dissociation of cyclo[CH(SiH)CHCHCHCH]* into cyclo[CH(Si)CHCHCHCH]* and H* on the Ru/Si-terminated (110) slab of CsCl-type RuSi / rev-vdW-DF2 (remark: not checked against measurements) / reaction energy with each species adsorbed separately: 0.35 eV
H transfer from adsorbed HCHO to the Mo/Si-terminated tetragonal MoSi2(110) surface to give HCO* and H* / RPBE//rev-vdW-DF2 (remark: not checked against measurements) / reaction energy with each species adsorbed separately: 0.08 eV
clean copper (111) surface, reaction Hf(NEtMe)4 → Hf(NEtMe)3* + NEtMe* (Hf(NEtMe)4 = tetrakis(ethylmethylamido)hafnium) at a full inhibitor layer of ethanol (bound by EtOH → C2H5O* + ½ H2; 4.7 per nm²), less one molecule per cell,, supercell area of 1.48 nm² / r²SCAN+rVV10 (remark: not checked against measurements; a product has no bond to the surface, and might desorb; includes a rearrangement of the surface; the inhibitors move aside, over an unknown barrier) / energy change of reaction from isolated reactants to adsorbed products: -1.20 eV
amorphous HfO2 with 6.7 OH per 100 Å² of surface, reaction O-[C3H9Si]* + MoCl5 → O-MoCl4* + [C3H9Si]Cl at a full inhibitor layer of (dimethylamino)trimethylsilane (bound by SiMe3(NMe2) + H* → SiC3H9* + C2H7N; 2.5 per nm²), supercell area of 1.19 nm² / rev-vdW-DF2//r²SCAN+rVV10 (remark: not checked against measurements; one patch of a glass that a learned potential made; other bonds change too) / energy change of reaction from isolated reactants to adsorbed products: -1.29 eV / net reaction energy with reactants and products at infinite separation: -0.82 eV
β-Si3N4(0001) surface with OH and NH densities of 6.0 and 6.0 nm⁻², respectively, reaction O-H* + Ru(tmm)(CO)3 → O-Ru(CO)3(tmm·H)* (Ru(tmm)(CO)3 = tricarbonyl(trimethylenemethane)ruthenium), supercell area of 1.50 nm² / rev-vdW-DF2//r²SCAN+rVV10 (remark: not checked against measurements; the slab has a lower form) / energy change of reaction from isolated reactants to adsorbed products: -0.40 eV
C2H4(ads) → 2 CH2(ads) on Ir(211) / optB88-vdW//rev-vdW-DF2 (remark: not checked against measurements) / reaction energy with each species adsorbed separately: -0.18 eV
amorphous Ta2O5 with an OH density of 4.7 per nm², holding the product of O-H* + MoF6 → O-MoF5* + HF, reaction MoF5* + H2 → MoHF4* + HF, supercell area of 1.27 nm² / rev-vdW-DF2//r²SCAN+rVV10 (remark: not checked against measurements; one patch of a glass that a learned potential made; the gaseous product is hardly bound there; the precursor's own reaction is doubtful; the slab has a lower form) / energy change of reaction from isolated reactants to adsorbed products: 1.10 eV
(2×1) Si(100) with H on every dimer atom, one each, etch step (*Si)SiCl3 → *SiCl + SiCl2(g) (SiCl2 leaving; once the site has reacted with 2 HCl), cell area 1.18 nm² / ωB97M-V//r²SCAN+rVV10 (remark: not checked against measurements) / reaction energy with the adsorbed products as the final state: 1.36 eV
Si0.5Ge0.5(100)-(2×1), with one H on each dimer atom, etch step (*Ge)2(*SiH)GeH + H2O2(g) → (*Ge)2GeH(OH) + *SiH(OH) (H2O2 breaking the Ge-Si dimer bond), 1.22 nm² cell / rev-vdW-DF2//r²SCAN+rVV10 (remark: not checked against measurements; one random arrangement of the alloy) / reaction energy from the separated reactants to the product: -4.44 eV
elementary step CoCl2* + B* → CoCl* + BCl* on Co(0001) / RPBE//rev-vdW-DF2 (remark: this method puts whole depositions too far uphill) / reaction energy with each species adsorbed separately: -0.78 eV
the reaction CH3CH(CH3)CH3* → CH3CH(CH2)CH3* + H* on Al-terminated RuAl(100) / rev-vdW-DF2 (remark: not checked against measurements) / reaction energy with each species adsorbed separately: 0.11 eV
dissociation of adsorbed CH3CH2CHCH2 into adsorbed CH3CHCHCH2 and H on Ru(10-11) / rev-vdW-DF2 (remark: not checked against measurements) / reaction energy with each species adsorbed separately: -0.59 eV
bare W(110), reaction Hf(NMe2)4 → C8H23HfN4* + H* (by C-H scission; Hf(NMe2)4 = tetrakis(dimethylamido)hafnium) at a full inhibitor layer of 1,3-diisopropylimidazol-2-ylidene (bound by IiPr → C9H15N2* + ½ H2; 1.3 per nm²), less one molecule per cell,, 1.48 nm² cell / r²SCAN+rVV10 (remark: not checked against measurements) / energy change of reaction from isolated reactants to adsorbed products: -3.81 eV
amorphous SiO2 with 4.1 OH per 100 Å² of surface, reaction C4H12NOSi* + H* → C4H13NOSi at a full inhibitor layer of bis(dimethylamino)dimethylsilane (bound by SiMe2(NMe2)2 + H* → SiC4H12N* + C2H7N; 2.1 per nm²), supercell area of 1.45 nm² / optB88-vdW//r²SCAN+rVV10 (remark: r2SCAN+rVV10 missed its lab check on layers' densities and losses; one patch of a glass that a learned potential made; the slab has a lower form) / reaction energy ΔE, products fully separated: 2.53 eV
dissociation of adsorbed CH3CH(CH3)NCHCNC(CH2)CH3 into adsorbed CH3CH(CH3)NCHCNC(CH2)CH2 and H on Ni(111) / r²SCAN+rVV10//rev-vdW-DF2 (remark: not checked against measurements; its magnetic state may differ from rev-vdW-DF2's) / reaction energy with each species adsorbed separately: -0.10 eV
formation of cyclo[C(CCO)CCHCHCH]* and H* from cyclo[C(CCHO)CCHCHCH]* on the Rh(211) facet / r²SCAN+rVV10//rev-vdW-DF2 (remark: not checked against measurements; the slab's lower magnetic state isn't used) / reaction energy with each species adsorbed separately: -0.04 eV